First-principles data

| Crystal | Space group | System | Theory | Remark | Result |
|---|---|---|---|---|---|
| stannite-type HgCu2GeS4 | - | +2% biaxial (100) strain at constant perpendicular cell length | hybrid DFT (HSE06) | - | mean distance to the nearest neighbour 2.327 Å; shortest distance from Hg to its first shell of neighbours 2.590 Å; longest distance from Hg to its first shell of neighbours 2.590 Å |
| MnRbS2 | No. 119 | at the lattice parameters of RbMnSe2 | DFT (PBEsol) | - | mean distance to the nearest neighbour 2.627 Å; mean distance from the S site to its 2 nearest neighbours 2.303 Å |
| CuCaSrO2F2 | No. 63 | at the lattice parameters of SrPbCuO2F2 | DFT (r2SCAN) | - | mean distance to the nearest neighbour 2.261 Å; mean distance from the Ca site to its 8 nearest neighbours 2.555 Å |
| FeNaRb2Br6 | No. 225 | at the lattice parameters of Cs2NaFeBr6 | DFT (PBEsol) | - | mean distance to the nearest neighbour 2.826 Å; mean distance from the Rb site to its 12 nearest neighbours 3.829 Å |
| AgNb5 | No. 65 | uniaxial [001] strain of +1.6%, laterally clamped | DFT (r2SCAN) | - | mean distance to the nearest neighbour 2.812 Å; shortest distance from Ag to its first shell of neighbours 2.902 Å; longest distance from Ag to its first shell of neighbours 3.425 Å |
| W3Cu2Al4 | C2/m | on the lattice of Ti3Cu2Al4 | DFT (r2SCAN) | - | mean distance to the nearest neighbour 2.516 Å; mean distance from the W site to its 14 nearest neighbours 2.851 Å |
| FeOsBaO6 | No. 162 | - | DFT (r2SCAN) | doubtful: two programs disagree under PBEsol | mean distance to the nearest neighbour 1.984 Å |
| In4Te2SeS | No. 160 | +2.25% biaxial (0001) strain at constant perpendicular cell length | HSE06+D3 | - | mean distance to the nearest neighbour 2.732 Å; shortest distance from In to its first shell of neighbours 2.614 Å; longest distance from In to its first shell of neighbours 2.823 Å |